Calculated properties

According to r²SCAN+rVV10, the Ti2Rh (101) surface [I4/mmm] has a WF of 3.4 eV.
In experiments on UB2 (P6/mmm), the work function is 3.3 eV (extrapolated to 0 K from linear high-temperature dependence). According to DFT-PBE, a (10-11)-oriented surface of UB2 (uranium diboride) [P6/mmm] has a WF of 3.2 eV.
According to DFT-r2SCAN, the (112) surface of Y2Ir2Cd [Immm] has a WF of 3.6 eV.
At the DFT-r2SCAN level, the La4NiN (001) surface [Cmcm] (no spin) shows a WF of 2.6 eV.